Computed values

| formula | symmetry | system | functional | remark | result |
|---|---|---|---|---|---|
| an isolated pair of neutral Li atoms | - | lowest electronic state found, relative to the separate atoms | scalar-relativistic Hartree-Fock | not checked against measurements | interaction energy (0.6 Å apart) 29.75 eV; interaction energy (0.7 Å apart) 18.83 eV; interaction energy (0.8 Å apart) 12.58 eV; interaction energy (0.9 Å apart) 8.900 eV; interaction energy (1 Å apart) 6.649 eV; interaction energy (1.1 Å apart) 5.194 eV |
| reaction Ir(CH2CHCHCH2)(Cp)* → Ir(Cp)* + CH2CHCHCH2* on Ir(111) | - | - | harmonic transition-state theory on optB88-vdW//rev-vdW-DF2 | the same calculation in rev-vdW-DF2 missed its lab check on barriers; only an estimate, as no saddle converged | log10 of the forward rate constant in s⁻¹ (200 °C) 6.4; log10 of the forward rate constant in s⁻¹ (300 °C) 7.5; log10 of the forward rate constant in s⁻¹ (400 °C) 8.2; log10 of the backward rate constant in s⁻¹ (300 °C, per site at unit coverages) -19.4; log10 of the reaction probability per collision from the gas (300 °C) -1.3 |
| monoclinic HfO2 | P21/c | Si on Hf's site next to interstitial N, in its lowest form at each charge | HSE06 | the supercell may bias an open shell's anisotropy; not checked against measurements | slope of the formation energy with tensile biaxial strain in the (001) plane (charge +2, Fermi level at the valence band top) -85 meV/%; slope of the formation energy with tensile strain under uniaxial stress along [100] (charge +2, Fermi level at the valence band top) 61 meV/% |
| diamond (C) | - | Mo in an interstitial position, uncharged defects, concentration 1×10^20 cm^-3 | r²SCAN + T-matrix and Boltzmann transport | this method missed its lab check | mean phonon-defect scattering rate from the force-constant change alone (4 THz) 0.36 ns⁻¹; mean phonon-defect scattering rate from the force-constant change alone (6 THz) 1.9 ns⁻¹; mean phonon-defect scattering rate from the force-constant change alone (8 THz) 6.2 ns⁻¹; mean phonon-defect scattering rate from the force-constant change alone (12 THz) 41 ns⁻¹; mean phonon-defect scattering rate from the force-constant change alone (16 THz) 200 ns⁻¹; mean phonon-defect scattering rate from the force-constant change alone (24 THz) 160 ns⁻¹ |
| a-InZnO (In:Zn = 1:1) | - | O atom (bonded to 2 In and 2 Zn; 2.94 Å from the defect) at an O vacancy holding one H (charge +1; as H on metal; the missing O was bonded to 3 In and 1 Zn; nearest metals Zn at 1.9 Å, In at 2.2 Å, In at 2.6 Å, In at 2.7 Å and Zn at 2.7 Å) | HSE06 on r²SCAN geometries | such values missed their lab check; a learned potential made the glass; the sign means little, as η is near 1 | quadrupole coupling C_Q of ¹⁷O -1.69 MHz |
| low-density amorphous structure of InGaZnO4 at 5.53 grams per cubic centimetre | - | O atom (bonded to 1 In, 1 Ga and 2 Zn; 3.87 Å from the defect) at interstitial H (charge -1; as H on metal; nearest metals Zn at 1.8 Å, In at 1.9 Å, Zn at 2.5 Å, Ga at 2.8 Å and In at 3.1 Å) | r2SCAN | such values missed their lab check; a learned potential made the glass; usually not the lowest form at this charge | quadrupole coupling C_Q of ¹⁷O 2.65 MHz; field-gradient asymmetry η 0.05 |
| gas-phase reaction InCl2(NiPr2) → InCl2(NHiPr) + propene | - | - | ωB97M-V//PBE0-D3(BJ) | not checked against measurements | activation enthalpy at 298 K (one step) 274.5 kJ/mol; Gibbs energy of activation at 298 K and 1 bar (one step) 275 kJ/mol; Gibbs energy of activation at 500 K and 1 bar (one step) 275 kJ/mol; Gibbs energy of activation at 700 K and 1 bar (one step) 275 kJ/mol |
| IrSi | Pnma | freestanding NW (wire axis ∥ [100], D = 0.62 nm), 12-atom Ir6Si6 repeat unit | PBEsol on rescaled r²SCAN geometries | functionals differ widely on its moments | largest atomic magnetic moment 0.18 μB; lowest atomic magnetic moment (negative if opposed to the largest) 0.00 μB; net sum of the atomic magnetic moments (per 12-atom cell) 0.50 μB |
| methyl-terminated amorphous SiO2 with residual OH (2.8 Si-CH3 and 1.4 OH per nm²), a model of SiOCH | - | reaction C2H3O2* + H2 → AcOH + H* at a full inhibitor layer of acetic acid (bound by AcOH + OH* → C2H3O2* + H2O; 0.7 per nm²), 1.45 nm² supercell | r²SCAN+rVV10 | this method missed its lab check on layers' densities and losses; one patch of a glass that a learned potential made; the slab may have a lower form | activation barrier (from the adsorbed state) 1.48 eV; transition-state energy (relative to the separated reactants) 1.41 eV; reaction energy (from the separated reactants to the adsorbed products) 0.62 eV; reaction energy (from the separated reactants to the separated products) 1.08 eV; desorption energy of the gaseous product 0.46 eV |
| tellurium atom replacing sulfur in a free-standing 1T-PtS2 monolayer | - | - | HSE06 | a hybrid suits the metal reservoir poorly; a lower bound, as the guest's own compounds aren't counted; not checked against measurements | formation energy when neutral (Pt-rich, with Te from solid Te) -0.48 eV; formation energy when neutral (S-rich, with Te from solid Te) 0.24 eV |
| bare a-Al2O3 surface | - | surface Al atom (bonded to 5 O; 2.4 Å below the adsorbate-free surface's top heavy atom) beside intact adsorbed HfCl4, surface concentration Γ = 0.90 nm⁻² | r²SCAN ΔSCF on r²SCAN+rVV10 geometries | its lab check passed, but had no case like this; one small patch, and a learned potential made the glass; its calibration, in a metal, may not carry over; at best metastable, as a reacted form is lower | core-level Al 2p3/2 binding energy (from the vacuum level of the adsorbate-free surface, calibrated to one measured line) 80.32 eV |
| reaction CHCHCCH* + O* → CHCCHC* + OH* on the Ru(10-11) surface | - | - | harmonic transition-state theory on r²SCAN+rVV10//rev-vdW-DF2 | the same calculation in rev-vdW-DF2 missed its lab check on barriers | log10 of the forward rate constant in s⁻¹ (200 °C, per site at unit coverages) -1.4; log10 of the forward rate constant in s⁻¹ (300 °C, per site at unit coverages) 1.2; log10 of the forward rate constant in s⁻¹ (400 °C, per site at unit coverages) 3.0; log10 of the backward rate constant in s⁻¹ (300 °C, per site at unit coverages) 2.7 |
| CoSi | P213 | Mg on Si's site | LAK + defect scattering theory | not checked against measurements; only the initial slope, as a whole at.% may add far less; may not be converged with the cell's size | residual resistivity in the dilute limit 455 μΩ cm per at.% |
| an adlayer of NH3 on Al-terminated θ-CuAl2(001) | - | 1.46 nm² cell | harmonic free energies on RPBE//rev-vdW-DF2 | not checked against measurements; rough, and ignores reactions | equilibrium coverage (200 °C, under 10 Pa of NH3) 0.0 per nm²; equilibrium coverage (300 °C, under 10 Pa of NH3) 0.0 per nm²; equilibrium coverage (400 °C, under 10 Pa of NH3) 0.0 per nm² |
| acid dissociation [Mo(OH)(H2O)5]²⁺ ⇌ [Mo(OH)2(H2O)4]⁺ + H⁺ in water | - | - | r²SCAN-D4/SMD//B3LYP-D4 with 12 explicit outer waters | the same calculation in ωB97M-V/SMD missed its lab check; the method's mean absolute error on like measurements is 2.6 log units | pKa at 25 °C 3.1 |
| bare Rh(111) slab | - | surface Rh atom (bonded to 9 Rh, and to N of the adsorbate; 0.2 Å above the adsorbate-free surface's top heavy atom; one of 2 alike) beside intact adsorbed SiMe2(NMe2)2, surface concentration Γ = 1.01 nm⁻² | RPBE ΔSCF on r²SCAN+rVV10 geometries | its lab check passed, but had no case like this | core-level Rh 3d5/2 binding energy (from the Fermi level, calibrated to one measured line) 307.02 eV; core-level Rh 3d5/2 binding-energy shift (relative to the substrate's own line) -0.20 eV |